bare 2×2-reconstructed Si(111) containing adatoms and rest atoms, following fluorine adsorption to 2.6 × 10¹⁴ cm⁻², 1.53 nm² cell; r2SCAN+rVV10 (remark: a rebuilt layer, which a real surface needn't reach); back-bond scission count per cell 6
bare TiO2-terminated tetragonal SrTiO3(001) after adsorption of 5.0 HBr per nm², 1.21 nm² cell; r2SCAN+rVV10 (remark: a rebuilt layer, which a real surface needn't reach); average Bader charge on added H atoms coordinated to 1 O 0.61 e; mean H-O bond length for added hydrogen bonded to 1 O 0.979 Å
α-cristobalite SiO2(101) with 4.9 single silanols per nm², band of the bend of OH bonded to Si (mixed with the Si-O stretch of OH bonded to Si; one mode per cell) at the reacting site after the step O-HfBr3* + H2S → O-HfBr2(SH)* + HBr (earlier: HfBr4 binds at O-H and loses Br as HBr), 1.6 nm² cell; r2SCAN+rVV10 (remark: the product may have lower forms); relative contribution of the named vibration to the band 64 %
[Zn(C4H13N3)(H2O)3]2+ in water, octahedral, singlet, ligand bound by 3 amine N; ligand, in any protonation state: diethylenetriamine; B3LYP-D4/C-PCM with no outer waters; max. harmonic vib. freq. 3840 cm⁻¹
amorphous InGaZnO4 with 6.9 OH per nm², surface Ga atom (bonded to 4 O, and to F of the adsorbate; 1.1 Å below the adsorbate-free surface's top heavy atom) beside the adsorbed product of the step O-H* + O-MoF5* → (O)2MoF4* + HF (earlier: MoF6 binds at O-H and loses F as HF), coverage 0.86 per nm²; HSE06 ΔSCF on r2SCAN+rVV10 geometries (remark: its lab check passed, but had no case like this; one small patch, and a learned potential made the glass; the surface is metastable, as it has a lower form; its calibration, in a metal, may not carry over; the product may have lower forms); Ga 2p3/2 binding energy (referenced to the vacuum level of the adsorbate-free surface, calibrated to one measured line) 1122.74 eV
GaF3(01-12) at its fivefold site, ligand transfer F* + B(CH3)3 → CH3* + BF(CH3)2, which hands CH3 to a top Ga atom (originally bonded to 5 F), 2.01 nm² cell; rev-vdW-DF2//r2SCAN+rVV10 (remark: not checked against measurements); pre-reaction adsorption energy, negative for a bound state -0.59 eV; ΔE_rxn (separated reactants → separated products) -0.17 eV; reaction energy with products still adsorbed, relative to the separated reactants -1.07 eV; product desorption energy 0.90 eV
dissociation of adsorbed H2O into adsorbed OH and H on the Ir(111) surface precovered with 1.9 MeCp ligands per nm², 1.61 nm² cell; r2SCAN+rVV10//rev-vdW-DF2 (remark: the same calculation in rev-vdW-DF2 missed its lab check on clean surfaces' barriers; it binds differently on the clean surface; the clean surface's cell may differ in width); TS energy shift, covered minus clean surface, gas-referenced 0.01 eV
MgO, Pd_{Mg} defect, net spin 2 μB at charge 0 and 1 μB at charge -1; hybrid DFT (HSE06) (remark: such values missed their lab check); ΔE_rel at q = 0, initial geometry q = -1 1.34 eV; S (q = 0, from the q = -1 geometry) 20; ħΩ (charge 0, 0/-1 configuration coordinate) 59 meV; ΔE_rel at q = -1, initial geometry q = 0 1.38 eV; S (q = -1, from the q = 0 geometry) 21; ħΩ (charge -1, 0/-1 configuration coordinate) 60 meV
amorphous oxide with a metal composition of In:Ga:Zn = 1:3:2, O atom (bonded to 2 Ga and 1 Zn; 3.27 Å from the defect) at interstitial H (charge -1; as a hydroxyl; nearest metals Ga at 2.5 Å, Zn at 2.5 Å, Zn at 2.6 Å, Ga at 2.7 Å and In at 2.9 Å); LAK on r2SCAN geometries (remark: such values missed their lab check; a learned potential made the glass; metals trap two of the electrons, and in HSE06 such forms are almost never as stable as charge +1; includes a lasting rearrangement of the glass; the sign means little, as η is near 1); ¹⁷O quadrupole coupling constant (C_Q) -2.22 MHz
baddeleyite-type HfO2, (S_{O}–Ca_{Hf}) defect complex, charge -1, spin 1/2, on the O site with 3 Hf at a mean 2.08 Å, about C1 symmetry, nucleus: Hf with 6 O at 2.03 to 2.20 Å and 1 S at 2.47 Å, 2.47 Å from the atom with the most spin; DD-PBE0 on HSE06 geometries (remark: this charge is never the stable one); Voronoi atomic spin population ρ 0.000 electrons
CHCC adsorbed on Al/Co-terminated CoAl(110) precovered with 6.6 O per nm², 0.91 nm² cell; optB88-vdW//rev-vdW-DF2 (remark: the same calculation in rev-vdW-DF2 missed its lab check on clean surfaces); formation energy referenced to gas-phase CH4 and H2 4.24 eV; ΔΔE_ads vs. clean surface (positive = weaker binding) -0.19 eV
fluorinated wurtzite ZnO(10-10) with 11.9 F per nm², C atom (in C5H7O2; bonded to O and 2 C; one of 2 alike) of reacted acetylacetone (enol) (split into C5H7O2 (on Zn) and H (on O)), coverage 0.75 per nm²; HSE06 ΔSCF on r2SCAN+rVV10 geometries (remark: its lab check passed, but had no case like this; the surface is metastable, as it has a lower form; other products may be lower); C 1s binding energy (referenced to the vacuum level of the adsorbate-free surface, calibrated to one measured line) 293.44 eV
near-surface diffusion of O deeper into Al/Rh-terminated RhAl(110), 1.3 O atoms/nm², from its most stable site on the surface to that up to 2.15 Å deep; RPBE on rescaled rev-vdW-DF2 geometries (remark: not checked against measurements); overall electronic energy barrier (w/o ZPVE) 3.43 eV
hydroxylated (1-102) surface of α-Al2O3, with 4.1 terminal and 4.1 bridging OH per square nanometre, ordered monolayer of the aminosilane C22H49NSi (O-H* + R-SiMe2(NMe2) → O-SiMe2R* + HNMe2, R = octadecyl); optB88-vdW on rev-vdW-DF2 geometries (remark: this kind of calculation missed its lab check); optimal packing density in terms of energy per molecule, comparing 2.05 and 2.74 2.05 molecules/nm²
TaN (Fm-3m), isolated 1.91 nm thick (111) slab, 15 atomic layers, both faces Ta-terminated, 300 K, current along [10-1]; PBEsol + non-self-consistent spin-orbit coupling on rescaled r2SCAN geometries (remark: not checked against measurements); conductance per unit width in the ballistic limit (Fermi energy shifted by -0.2 eV) 20.1 G₀/nm; conductance per unit width in the ballistic limit (Fermi energy shifted by -0.1 eV) 21.0 G₀/nm; conductance per unit width in the ballistic limit (Fermi energy shifted by +0.1 eV) 23.2 G₀/nm; conductance per unit width in the ballistic limit (Fermi energy shifted by +0.2 eV) 22.9 G₀/nm
tetragonal (P42/nmc) HfO2 with N on 1.56% and H on 1.56% of the anion sites, stress-free, Hf32O62NH cell; DFT (LDA) (remark: the same calculation in r2SCAN+rVV10 missed its lab check; functionals disagree widely); mean static dielectric constant at fixed strain 55.2; lowest principal static dielectric constant at constant strain 18.7; middle principal static relative permittivity at fixed strain 69.3; largest principal static dielectric constant at fixed strain 77.5